DFT results

Calculations on an O atom (bonded to 1 In, 1 Ga and 2 Zn; 2.37 Å from the defect) at an O vacancy holding two H (charge +2; as one H on metal and a hydroxyl; the missing O was bonded to 1 In, 1 Ga and 2 Zn; nearest metals Ga at 1.7 Å, Zn at 2.1 Å, Zn at 2.3 Å, In at 2.8 Å and Ga at 3.5 Å) in a-InGaZnO (In:Ga:Zn = 1:3:2) with DFT (r2SCAN) (remark: not checked against measurements; a learned potential made the glass; without the cell's charged background, about 0.2 eV higher per unit of positive charge; with the core hole its sign may differ) yield an initial-state O 1s binding-energy shift (relative to its element's mean in the defect-free film) of -0.13 eV and an initial-state O 1s binding-energy shift (relative to the same atom without the defect) of 0.11 eV. With ωB97M-V/SMD//B3LYP-D4 with no outer waters, we obtain for the aqueous conversion of [Y(C2H5O7P2)(OH)(H2O)6]⁻ (dodecahedral, singlet, ligand bound by 1 phosphoryl O, protonated at alcohol O and phosphoryl O) to [Y(C2H5O7P2)(OH)(H2O)4]⁻ (dodecahedral, singlet, ligand bound by 3 phosphoryl O, protonated at alcohol O and phosphoryl O) (balanced by liquid water; ligand, in any protonation state: 1-hydroxyethane-1,1-diphosphonate) (remark: not checked against measurements) a standard Gibbs energy change at 25 °C of -22.0 kJ/mol. Calculations on the reaction Ir(CH2CHCHCH2)Cp(g) + 47/2 O3(g) → Ir(s) + 9 CO2(g) + 47/2 O2(g) + 11/2 H2O(g) with CCSD(T) with measured sublimation enthalpies yield a reaction enthalpy at 298 K of -88.29 eV. Calculations on a native oxygen interstitial in β-Ga2O3 (charge -1, spin 1/2, about Ci symmetry, nucleus: Ga with 6 O at 1.87 to 2.11 Å, 3.43 Å from the atom with the most spin, mean of 2 alike) with hybrid DFT (HSE06) (remark: this charge is never the stable one) yield a quadrupole coupling eQVzz/h of ⁶⁹Ga of -21.0 MHz, a field-gradient asymmetry η of 0.63, a net spin on the atom (in its Voronoi cell) of -0.001 electrons, a net s spin on the atom (in its PAW sphere) of -0.001 electrons, a net p spin on the atom (in its PAW sphere) of -0.001 electrons and a net d spin on the atom (in its PAW sphere) of 0.001 electrons. Calculations on the recoil ejection of H from the surface of Si(100)-(2×1), with one H on each dimer atom, then modified (added HCl: 2.5 per nm²) (kick along the outward normal to the H atom, which has 1 H-Si bond to the surface and lies 0.32 Å below the highest atom, 1.18 nm² cell at 0 K) with DFT (r2SCAN) (remark: Bader's method divides the host's own bonds unreliably) yield a mean Bader charge of the Si bonded to it (before the kick) of 1.83 e. Calculations on the first transition state (TS1) along the pathway by which H3PO4 breaks the Y–O bond of YCl2(H2O)-OY(OH)2(H2O) (a cluster representing Y2O3) in water (3 further explicit waters, etchant at 1 mol/L, a path on which the metal first binds the new group; at this point: Y-O forms) with B3LYP-D4/C-PCM yield a Y-O distance (bond to the leaving group) of 2.198 Å, a magnitude of the imaginary frequency of 76 cm-1, a Y-O distance (forming bond) of 3.326 Å and an angle between the forming bond and the bond to the leaving group of 68 degrees. Calculations on MoO2Cl2 adsorbed on a full inhibitor layer of (dimethylamino)trimethylsilane (bound by SiMe3(NMe2) + H* → SiC3H9* + C2H7N; 2.7 per nm²) on a-Al2O3 (7.2 OH/nm²) (lateral cell area: 1.11 nm²) with transition-state theory on HSE06-D3(BJ)//r²SCAN+rVV10 (remark: not checked against measurements; one patch of a glass that a learned potential made; the slab has a lower form; with estimated vibrations) yield a Arrhenius activation energy of molecular desorption (400 °C) of 0.70 eV, a log10 of the rate constant of molecular desorption in s⁻¹ (250 °C) of 9.6, a log10 of the rate constant of molecular desorption in s⁻¹ (400 °C) of 11.2 and a log10 of the rate constant of molecular desorption in s⁻¹ (550 °C) of 12.1. With DFT (r2SCAN), we obtain for an O atom (bonded to 1 In, 1 Ga and 2 Zn at 1.85 to 2.32 Å) in amorphous In-Ga-Zn oxide (In:Ga:Zn = 4:1:1) (defect-free, quenched sample 3) (remark: such values missed their lab check; a learned potential made the glass) a quadrupole coupling C_Q of ¹⁷O of -3.25 MHz and a field-gradient asymmetry η of 0.79. Calculations on the MoSi2N4/MoSi2N4 bilayer at 0° twist in AbBcBbA BcCaCcB registry (bottom-up stacking notation, uppercase anions) with HSE06 on r²SCAN+rVV10 geometries (remark: not checked against measurements) yield a mean electrostatic potential at the upper layer's atoms minus the lower's of 122.4 mV. Calculations on an isolated neutral S–Ba atom pair (lowest-energy spin-unrestricted solution found) with scalar-relativistic r²SCAN (remark: spin-contaminated, so the true ground state's may differ) yield a net number of unpaired spins (0.3 Å apart) of 2. Calculations on an O vacancy with added NH near the interface of amorphous HfO2 on amorphous In2O3 (distance from interface 1 into the amorphous In2O3: 1.3 Å) with hybrid DFT (HSE06) (remark: one site in one model; a metastable level; the glass itself may hold the carrier; the passivant doesn't stay bonded at the defect; a nearby site is lower; a lower state of another sort isn't counted; includes a wider rearrangement of the stack; its depth differs with its charge; this method missed its lab check) yield a transition level above valence band of amorphous In2O3 (+3/+2) of 1.42 eV. With r²SCAN+SOC + Boltzmann transport with a constant mean free path, we obtain for Ti2PbC (space group P63/mmc) (structure optimized with r2SCAN) (remark: not checked against measurements) a transverse orbital magnetoresistance Δρ/ρ (averaged over three axes, with field times mean free path at 100 T nm) of 3.0 %, a transverse orbital magnetoresistance Δρ/ρ (averaged over three axes, with field times mean free path at 1000 T nm) of 86 %, a longitudinal orbital magnetoresistance Δρ/ρ (averaged over three axes, with field times mean free path at 100 T nm) of 0.51 % and a longitudinal orbital magnetoresistance Δρ/ρ (averaged over three axes, with field times mean free path at 1000 T nm) of 9.6 %. Calculations on Sb-substituted polar orthorhombic ZrO2 with Sb on 6.25% of cation sites and 1.56% of the O sites vacant to compensate it (σ = 0, Zr30Sb2O63 SQS (one configuration), homogeneous P reversal through Pbcm, O anions traversing the metal planes) with DFT (LDA) (remark: not checked against measurements) yield a switching barrier of 128.8 meV per formula unit, an energy of the reversed state relative to the start, with the dopants left in place of 0.3 meV per formula unit and a spontaneous polarization (half the charge switched along c) of 67.8 μC/cm². Calculations on H-segregated Mo(001)/TiN(001) coincidence interface (areal solute density 1/0.79 nm⁻², commensurate 8:9 surface cells, θ = 45°, ε(TiN) = -0.7%, -0.7%) with DFT (r2SCAN) (remark: not checked against measurements; an idealized interface, with no sites tried inside the TiN) yield a segregation energy from an interstitial site in bulk Mo (negative if bound) (most stable site) of -0.74 eV. Calculations on the reaction O-H* + HfCp(NMe2)3 → O-Hf(C5H5)(NMe2)2* + HNMe2 (HfCp(NMe2)3 = (cyclopentadienyl)tris(dimethylamido)hafnium) at a full inhibitor layer of butylamine (bound by BuNH2 + OH* → C4H10N* + H2O; 4.2 per nm²), less one molecule per cell, on amorphous HfO2 with 6.7 OH per nm² (1.19 nm² cell) with HSE06-D3(BJ)//r²SCAN+rVV10 (remark: not checked against measurements; a surface atom is drawn up, over an unknown barrier; one patch of a glass that a learned potential made; the separated products may be too high) yield a reaction energy (from the separated reactants to the separated products) of -0.06 eV. Calculations on C on O's site next to N on O's site in alpha-quartz SiO2 (space group P3221) (charge +1, atom: C with 1 N at 1.33 Å and 2 Si at 1.94 to 1.96 Å, part of the defect) with r²SCAN ΔSCF (remark: such values missed their lab check; less sure, as charge may have moved towards the hole) yield a core-level C 1s binding-energy shift (relative to C on Si's site at charge 0) of -4.70 eV and a final-state (screening) part of the C 1s shift (relative to C on Si's site at charge 0) of -1.35 eV. Calculations on a Si dangling bond (backed by three Si, a model of the Pb1 centre) near the interface of SiO2 layer on Si(001) (0.6 Å into the Si from interface 2, total charge 0, reaction: Si-H + H2O → Si-OH + H2) with HISS (remark: one path at one site in one model; the products have a lower arrangement; not checked against measurements) yield a reverse barrier of 1.69 eV and a reaction energy (final less initial state) of -0.05 eV. Calculations on the reaction [C4H4N]* + Ru(EtCp)2 → EtCp* + [C4H4N]Ru(EtCp)* (Ru(EtCp)2 = bis(ethylcyclopentadienyl)ruthenium) at a full inhibitor layer of pyrrole (bound by pyrrole → C4H4N* + ½ H2; 3.9 per nm²) on clean TiN(100) (lateral cell area: 1.78 nm²) with r²SCAN+rVV10 (remark: not checked against measurements) yield a reaction energy (from the separated reactants to the adsorbed products) of 1.60 eV. Calculations on an O atom (bonded to 2 Ga and 1 Zn; 3.14 Å from the defect) at an O vacancy holding two H (charge +2; as one H on metal and a hydroxyl; the missing O was bonded to 1 In and 3 Zn; nearest metals Zn at 1.9 Å, Zn at 2.0 Å, Zn at 2.4 Å, In at 2.6 Å and Ga at 3.1 Å) in a-InGaZnO (In:Ga:Zn = 1:1:4) with DFT (r2SCAN) (remark: not checked against measurements; a learned potential made the glass; without the cell's charged background, about 0.2 eV higher per unit of positive charge; with the core hole its sign may differ) yield an initial-state O 1s binding-energy shift (relative to its element's mean in the defect-free film) of 0.11 eV and an initial-state O 1s binding-energy shift (relative to the same atom without the defect) of -0.05 eV. Calculations on the reaction Ge (adatom) + Si (top layer) → Ge (top layer) + Si (adatom) (an adatom's exchange into the top layer) on adsorbate-free Si(001)-(2×1) strained biaxially by +1.5% in the surface plane (2.44 nm² slab cell) with HSE06-D3(BJ)//r²SCAN+rVV10 (remark: not checked against measurements; a bare dimer is flat rather than buckled in some state; a spin crossing wasn't calculated; its electronic state is in doubt; on this stretched face a flat dimer may be lower) yield an activation barrier (from an intermediate) of 1.42 eV, a reverse barrier of 1.06 eV and an overall barrier (largest rise from any state to a later one) of 1.42 eV. Calculations on the gas-phase dissociative ionization e⁻ + IrCp(py) → IrCp⁺ + pyridine + 2 e⁻ (py: pyridine) with B2GP-PLYP-D3(BJ)//ωB97X-D3(BJ) (remark: not checked against measurements) yield a thermochemical threshold energy at 0 K of 10.25 eV. With r²SCAN on PBEsol geometries, we obtain for Si on Ta's site at the 1/2⟨111⟩ edge dislocation in Ta (space group Im-3m) (Burgers vector 1/2⟨111⟩, line along ⟨112⟩, glide plane (110), one defect per 8.0 Å of line) (remark: this method missed its lab check) a binding energy to the dislocation (positive if they attract) of 1.03 eV. Calculations on BH2Cl* → BHCl* + H* on Rh(111) with harmonic transition-state theory on optB88-vdW//rev-vdW-DF2 (remark: the same calculation in rev-vdW-DF2 missed its lab check on barriers; no saddle was found on the path; further bonds break past the saddle) yield a log10 of the forward rate constant in s⁻¹ (200 °C) of 11.4, a log10 of the forward rate constant in s⁻¹ (300 °C) of 11.8, a log10 of the forward rate constant in s⁻¹ (400 °C) of 12.1 and a log10 of the reaction probability per collision from the gas (300 °C) of 0.0. Calculations on the fourth transition state in the aqueous cleavage of the Si-N bond of Si(NH2)3-N(CH3)SiH3 (a cluster model of SiCN) by acid hydrolysis with H3O⁺ (3 further explicit waters, etchant at 1 mol/L, associative path; at this point: Si-O forms and 2 H transfers) with ωB97M-V/SMD//B3LYP-D4 yield a Si-N Wiberg bond order (bond to the leaving group) of 0.68, an intrinsic atomic orbital charge on the central Si of 1.71 e, an intrinsic atomic orbital charge on the leaving N of -1.01 e and a Si-O Wiberg bond order (forming bond) of 0.33.